Calculated properties

Formula, Symmetry, Case, Method, Remark, Distance between the film's outermost nuclei [Å], Shortest distance between two atoms [Å]
RuH (ruthenium monohydride), Fm-3m, "(110) surface plane, film thickness 8.4 Å", r2SCAN, -, 7.037, 1.890
LiF2H, R-3m, "(10-10) surface, 4.3 Å film", HSE06, -, 3.653, 0.968
(001)-oriented B1 sodium hydride surface, -, film thickness 9.6 Å, r2SCAN, -, 7.213, 2.388
(110)-oriented Ti3In surface, Fm-3m, film thickness 9.3 Å, PBEsol, "doubtful: the cells may differ in a second way, such as a distortion that only some of them made, so their differences needn't come from the stated change", 8.015, 2.640